Q: What does DFT-r2SCAN give for Cr2Pd3Pt3 in Fmmm (magnetic ordering: ferromagnetic)?
A: The density of states within about 0.4 eV of the Fermi energy is 1.130 states/eV per atom, the electron spin polarization in an energy window around E_F is 43.40 % and the largest local spin magnetic moment μ_spin is 3.213 Bohr magnetons.

Q: What does TM give for ScTiPbN in P63mc?
A: The density of states within about 0.4 eV of the Fermi energy is 0.551 states/eV per atom.

Task: estimate the SCAN result for Nb5WC3N3 in P3m1.
Answer: density of states within about 0.4 eV of the Fermi energy 0.368 states/eV per atom

Task: estimate the rev-vdW-DF2 result for Lu2Br5 in P21/m (+3% strain applied along the [010] axis) (remark: doubtful: the average over energy may be far from the value at the Fermi level itself, and can even change the other way).
Answer: density of states within about 0.4 eV of the Fermi energy 0.371 states/eV per atom

Q: What does r2SCAN+SOC give for Sr4Ir4Ga2SiGe in I4mm?
A: The density of states within about 0.4 eV of the Fermi energy is 0.464 states/eV per atom.

Task: estimate the r2SCAN+D3(BJ) result for TaPt3Se8 in C2/m (under 2 GPa pressure).
Answer: density of states within about 0.4 eV of the Fermi energy 0.290 states/eV per atom

Task: estimate the DFT-PBEsol result for BaMg6Cu2Au2 in Amm2 (lattice parameters set to BaMg6Ag2Au2 values).
Answer: density of states within about 0.4 eV of the Fermi energy 0.536 states/eV per atom

Task: estimate the DFT-PBEsol result for Ga7N2As3Sb2 in R3m.
Answer: density of states within about 0.4 eV of the Fermi energy 0.161 states/eV per atom

Q: What does PBEsol+SOC give for HfFe2B2 in I4/mmm (+1.5% isotropic strain within the (001) plane)?
A: The density of states within about 0.4 eV of the Fermi energy is 0.652 states/eV per atom, the largest local spin magnetic moment μ_spin is 1.315 Bohr magnetons and the largest single-atom μ_orb (magnitude) is 0.033 Bohr magnetons.

Q: What does DFT (LDA) give for Ga in R-3m (-2.25% isotropic strain within the (0001) plane)?
A: The density of states within about 0.4 eV of the Fermi energy is 0.255 states/eV per atom.

Task: estimate the optB88-vdW result for Y3Pt4As4 in Immm (lattice parameters set to Y3Ni4As4 values).
Answer: density of states within about 0.4 eV of the Fermi energy 0.382 states/eV per atom

Task: estimate the DFT-PBEsol result for Cu4AlInS6 in Cm (ε = +2% along [001], all other strain components zero).
Answer: density of states within about 0.4 eV of the Fermi energy 0.510 states/eV per atom, strain energy 2.975 meV/atom and applied uniaxial stress (σ > 0 for tension) 2.515 GPa

Q: What does vdW-DF-cx give for HfTiPt3Ni3 in Fmmm?
A: The density of states within about 0.4 eV of the Fermi energy is 0.520 states/eV per atom.

Q: What does AM05 give for Sc3HfAg4 in P4/mmm?
A: The density of states within about 0.4 eV of the Fermi energy is 1.100 states/eV per atom.

Task: estimate the AM05 result for wurtz-kesterite Ag2FeSiS4 (parallel spin configuration).
Answer: density of states within about 0.4 eV of the Fermi energy 0.345 states/eV per atom, electron spin polarization in an energy window around E_F -95.00 % and largest local spin magnetic moment μ_spin 3.259 Bohr magnetons

Task: estimate the DFT-r2SCAN result for FeCo15Ni4 in P4/mmm (under 2.5 GPa pressure).
Answer: density of states within about 0.4 eV of the Fermi energy 0.870 states/eV per atom, electron spin polarization in an energy window around E_F -68.74 % and largest local spin magnetic moment μ_spin 2.830 Bohr magnetons

Q: What does GAM give for LaIn2 in Cmmm (lattice parameters set to CeIn2 values)?
A: The density of states within about 0.4 eV of the Fermi energy is 0.869 states/eV per atom.

Q: What does rVV10 give for TaV2WTe8 in Imm2?
A: The density of states within about 0.4 eV of the Fermi energy is 0.567 states/eV per atom, the electron spin polarization in an energy window around E_F is -5.10 % and the largest local spin magnetic moment μ_spin is 1.007 Bohr magnetons.

Task: estimate the BEEF-vdW result for TiPdGe in Pnma (remark: doubtful: the average over energy may be far from the value at the Fermi level itself, and can even change the other way).
Answer: density of states within about 0.4 eV of the Fermi energy 0.501 states/eV per atom

Task: estimate the DFT-PBEsol result for Y3Cu2Pd2Ga4 in Cm (+3% isotropic strain within the (001) plane).
Answer: density of states within about 0.4 eV of the Fermi energy 0.603 states/eV per atom, strain energy 11.08 meV/atom and avg. in-plane stress (+ = tension) 3.218 GPa

Q: What does LDA (VWN) give for NTe in Cmcm (relaxed from Cmcm)?
A: The density of states within about 0.4 eV of the Fermi energy is 0.228 states/eV per atom.

Q: What does MS-PBEl give for Hf2NbTe6 in P-31m (P-31m ordered phase, 33% dissimilar pairs)?
A: The density of states within about 0.4 eV of the Fermi energy is 0.438 states/eV per atom.

Task: estimate the DFT (LDA) result for FeRh2Ge in I4/mmm (120-degree spiral spin configuration).
Answer: density of states within about 0.4 eV of the Fermi energy 1.087 states/eV per atom, largest local spin magnetic moment μ_spin 2.692 Bohr magnetons and energy relative to the FM-initialized state 71.26 meV per Fe atom

Q: What does r2SCAN-L give for CuGaO2 in Pm (remark: doubtful: the average over energy may be far from the value at the Fermi level itself, and can even change the other way)?
A: The density of states within about 0.4 eV of the Fermi energy is 0.275 states/eV per atom.

Q: What does AM05 give for Mg5CoNi2O8 in P4/mmm (remark: not the ground state)?
A: The density of states within about 0.4 eV of the Fermi energy is 0.456 states/eV per atom, the electron spin polarization in an energy window around E_F is -46.78 % and the largest local spin magnetic moment μ_spin is 2.228 Bohr magnetons.

Task: estimate the DFT (LDA) result for Ca6TaSO7 in F-43m.
Answer: density of states within about 0.4 eV of the Fermi energy 0.291 states/eV per atom

Q: What does SCAN+rVV10 give for ZrMo2SnTe8 in P2/m (under 4 GPa pressure)?
A: The density of states within about 0.4 eV of the Fermi energy is 0.559 states/eV per atom.

Task: estimate the DFT-PBEsol result for In3Ga4N3As4 in R3m.
Answer: density of states within about 0.4 eV of the Fermi energy 0.114 states/eV per atom

Q: What does DFT-PBEsol give for Sc5Ge3 in P63/mcm (ε = +2.4% along [1-100], all other strain components zero)?
A: The density of states within about 0.4 eV of the Fermi energy is 0.702 states/eV per atom, the strain energy is 7.032 meV/atom and the applied uniaxial stress (σ > 0 for tension) is 4.642 GPa.

Q: What does DFT-HSE06 give for Co2Cu5Ni5 in C2/m (remark: doubtful: the average over energy may be far from the value at the Fermi level itself, and can even change the other way)?
A: The density of states within about 0.4 eV of the Fermi energy is 0.265 states/eV per atom.

Task: estimate the r2SCAN+D3(BJ) result for Hf3TaSe8 in R-3m.
Answer: density of states within about 0.4 eV of the Fermi energy 0.288 states/eV per atom

Q: What does DFT-PBEsol give for In3Ga3NSb5 in Pmm2?
A: The density of states within about 0.4 eV of the Fermi energy is 0.447 states/eV per atom.